Task: estimate the AM05 result for rhombohedral CrF<sub>3</sub> (No. 167).
Answer: maximum local spin moment 2.755 Bohr magnetons
Experiment gives it an ordered moment of 3 μB (for Cr, 4.2 K).

Task: estimate the PBE+U result for SbFeO3 (R3c).
Answer: maximum local spin moment 3.822 Bohr magnetons

Task: estimate the DFT-PBEsol result for an orthorhombic MgCoF<sub>4</sub>(010) slab (No. 65) (slab thickness = 13.2 Å).
Answer: maximum local spin moment 2.640 Bohr magnetons

Task: estimate the DFT (LDA) result for V<sub>Ge</sub><sup>×</sup> in rhombohedral ordered Ge<sub>1.5</sub>Si<sub>1.5</sub>N<sub>4</sub> (No. 146) (28-atom supercell) (remark: doubtful).
Answer: maximum local spin moment 0.269 Bohr magnetons